First-principles data

cubic In2O3, Zn in an interstitial position (Zn_i), charge +2, defect conc. 1E20 cm-3, w/o free-carrier scattering
functional: r2SCAN + T-matrix and Boltzmann transport
remark: this method missed its lab check on dopants that give free carriers; the defect's scattering is probably a little low
mean phonon-defect scattering rate at 0.5 THz (force-constant perturbation only): 0.16 ns⁻¹
mean phonon-defect scattering rate at 1 THz (force-constant perturbation only): 3.2 ns⁻¹
mean phonon-defect scattering rate at 1.5 THz (force-constant perturbation only): 25 ns⁻¹
mean phonon-defect scattering rate at 2 THz (force-constant perturbation only): 96 ns⁻¹
mean phonon-defect scattering rate at 3 THz (force-constant perturbation only): 120 ns⁻¹
mean phonon-defect scattering rate at 4 THz (force-constant perturbation only): 110 ns⁻¹

interstitial H in amorphous In-Ga-Zn oxide (In:Ga:Zn = 1:3:2), 168-atom sample no. 7
functional: r2SCAN + transition-state theory
remark: a learned potential made the glass; the activation energy is too high, to judge by measurements
log10 of the defect diffusivity in cm²/s, charge +1, 100 °C: -16.0
log10 of the defect diffusivity in cm²/s, charge +1, 200 °C: -13.0
log10 of the defect diffusivity in cm²/s, charge +1, 300 °C: -11.0
log10 of the defect diffusivity in cm²/s, charge +1, 400 °C: -9.7